1. monoclinic Cd3Sn2PbAs3Sb3 (Cm): r²SCAN+rVV10+SOC density of states within about 0.4 eV of the Fermi level 0.118 states/eV per atom
2. tetragonal Ag5Cu (P4/mmm), neutral native Ag interstitial, 24-atom host supercell: r²SCAN+SOC density of states within about 0.4 eV of the Fermi level 0.249 states/eV per atom
3. orthorhombic RuCoAl2 (Cmmm): BLYP density of states within about 0.4 eV of the Fermi level 0.681 states/eV per atom
4. hexagonal BaRh6Si4 (P-6m2), Sn substitutional on Si (9-fold site), 25% Sn doping: TM density of states within about 0.4 eV of the Fermi level 0.390 states/eV per atom